Simulation summary

At the r2SCAN level, an In atom (neighbours O at 2.08, 2.10, 2.20, 2.21, 2.24 and 2.35 Å; nearest metal In at 3.15 Å; 4.95 Å from the defect) at an O vacancy (charge +1; the missing O was bonded to 3 Ga; nearest metals Ga at 1.9 Å, Ga at 2.2 Å, Ga at 2.2 Å, Ga at 3.3 Å and In at 3.3 Å) in amorphous indium-gallium oxide (1:1 In:Ga) (remark: not checked against measurements; a learned potential made the glass; it may ionize in a larger cell; this method's Ga and In couplings were 30 to 70% too small in two measured radicals; the isotropic part lacks core polarization; this form is never the stable one in HSE06) shows an isotropic hyperfine interaction with the indium-115 nucleus of 144 MHz, a smallest-magnitude principal value of the ¹¹⁵In hyperfine tensor of 140 MHz, an intermediate-magnitude principal value of the ¹¹⁵In hyperfine tensor of 141 MHz and a principal hyperfine parameter Aii of ¹¹⁵In (largest in magnitude) of 150 MHz.
According to HSE06, the complex formed by H in an interstitial position and H in an interstitial position in sapphire (aluminium oxide) (charge -1, spin 1/2, about C1 symmetry, nucleus: O with 4 Al at 1.88 to 1.98 Å and 1 H at 2.01 Å, 2.01 Å from the atom with the most spin) (remark: this charge is never the stable one) has a principal component of A(¹⁷O) with the smallest absolute value of -30.6 MHz, a principal component of A(¹⁷O) with the second-largest magnitude of -30.7 MHz, a principal component of A(¹⁷O) with the largest absolute value of -60.6 MHz and a core spin-polarisation contribution to A_iso(¹⁷O) of 7.42 MHz.